Compound	System	Functional	Remark	Log10 of the reaction probability per collision (250 °C)
bare TiN(100)	reaction Ru(EtCp)2 → C14H17Ru* + H* (by C-H scission, on the surface's metal atoms; Ru(EtCp)2 = bis(ethylcyclopentadienyl)ruthenium) at a full inhibitor layer of pentanenitrile (bound by BuCN → C5H8N* + ½ H2; 2.8 per nm²), less one molecule per cell,, 1.78 nm² cell, gas at 10 Pa	transition-state theory on rev-vdW-DF2//r2SCAN+rVV10	not checked against measurements; its electronic state is in doubt; no saddle was found; the products lie above the transition state; with estimated vibrations	-7.6